Simulation summary

| formula | space group | system | functional | remark | ionization potential [eV] |
|---|---|---|---|---|---|
| Cs3Rb2CuSb2 | R-3m | (11-20) surface, 12.5 Å film | r²SCAN | - | 2.17 |
| Ga2Se5 | C2/m | isolated sheet, 2L | DFT-LDA | - | 5.37 |
| WSTe | - | isolated sheet | HSE | - | 5.34 |
| Mo2SSe2Te | - | isolated sheet | DFT-LDA | doubtful | 5.18 |
| CsClF6(11-20) slab | R-3m | 14.3 Å slab | SG4 | - | 7.63 |
| CsLaSTe(11-20) slab | R3m | 6.7 Å slab | r²SCAN | - | 4.01 |
| In4S2Se3Te | - | neutral Se vacancy (V_Se) (site 2 of 3) in a sheet, supercell of 20 atoms | r2SCAN+SOC | doubtful | 6.18 |
| Na2PtTe2(010) slab | Cmc2_1 | 11.4 Å slab | r²SCAN | - | 4.49 |
| Sr4PbS5(100) slab | I4/mmm | 8.4 Å slab | HSE | - | 4.89 |
| Pb4SnS4Se(010) slab | Imm2 | 11.8 Å slab | GGA-PBEsol | - | 4.30 |
| CaCuBi | F-43m | (110) surface, 7.0 Å film | HSE | - | 4.07 |
| Pb3Sn2S4Se | I4mm | (100) surface, 8.3 Å film | r²SCAN | doubtful: the cells may differ in a second way, such as a distortion that only some of them made, so their differences needn't come from the stated change | 4.51 |